[DFT (PBEsol)] H-phase Ti2AlC (10-10), slab thickness = 10.6 Å: work function = 3.3 eV
[DFT (PBE)] PtSeTe (space group P3m1), 2D sheet, N = 2 layers (remark: doubtful): work function = 5.1 eV
[vdW-DF-C09] HfZrSi4 (space group Pmma), (100) surface, 5.5 Å film: work function = 4.2 eV
[DFT (PBE)] rock-salt InN (001) (space group Fm-3m), slab thickness = 9.4 Å: work function = 4.3 eV
[DFT (PBE)] TiMoSi4 (110) (space group F222), slab thickness = 6.1 Å: work function = 4.2 eV
[DFT (LDA)] RuNiAl6 (11-20) (space group P-6m2), slab thickness = 6.3 Å: work function = 4.7 eV
[DFT (PBE)] MnP-type ZrTe (010), slab thickness = 9.3 Å: work function = 3.6 eV
[DFT (PBEsol)] AuCd (11-20) (space group R-3m), slab thickness = 6.0 Å: work function = 4.3 eV
[DFT (PBEsol)] ScRu, (110) surface slab, ca. 9 Å thick: work function = 4.1 eV
[DFT (PBE)] CuTe, 2D sheet: work function = 4.5 eV
[PBE+D3(BJ)] VSn2S3Se3 (space group Cm), 2D sheet, 1L: work function = 5.6 eV
[DFT (PBE)] ZrTi2O (100) (space group Cmmm), slab thickness = 11.7 Å: work function = 3.9 eV
[DFT (PBE)] dhcp Pd (10-10), slab thickness = 9.5 Å: work function = 5.2 eV; vs experiment: Pd (Fm-3m): work function = 5.12 eV (given as minus the chemical potential of the bulk metal)
[DFT (PBE)] ordered W0.5Mo0.5N (11-20) (space group P3m1), slab thickness = 4.4 Å: work function = 3.4 eV
[PBE+D3(BJ)] HfSnS2Se2 (space group Cm), 2D sheet, N = 2 layers (remark: doubtful): work function = 6.0 eV
[DFT (r2SCAN)] NiFe (100) (space group Pmmn), slab thickness = 6.3 Å: work function = 4.0 eV
[DFT (LDA)] CaMoS2Cl (space group I-4m2), (100) surface, 3.8 Å film: work function = 4.9 eV
[DFT (PBEsol)] C54 TiSi2 (space group Fddd), (010) surface, 10.2 Å film: work function = 4.6 eV; vs experiment: TiSi2 (Fddd): work function = 3.95 eV
[DFT (LDA)] AlB2-type CrB2 (space group P6/mmm), (11-20) surface, 5.9 Å film: work function = 5.8 eV; vs experiment: CrB2 (P6/mmm): work function = 3.1 eV (thermionic emission)
[PW91] CoTi, (110) surface slab, approximately 8 Å thick, with Mn on the outermost Ti sites: work function = 4.2 eV
[DFT (PBEsol)] rock-salt HfN (space group Fm-3m), (001) surface, 18.2 Å film: work function = 2.4 eV; vs experiment: HfN (Fm-3m): work function = 3.7 eV
[DFT (PBEsol)] Ag2CuSn (space group P21/m), (010) surface, 9.1 Å film: work function = 4.6 eV
[DFT (PBEsol)] TiW4 (0001) (space group R-3m), slab thickness = 4.6 Å: work function = 3.9 eV
[DFT (PBE)] IrCoAl2 (110) (space group Fm-3m), slab thickness = 8.3 Å: work function = 4.9 eV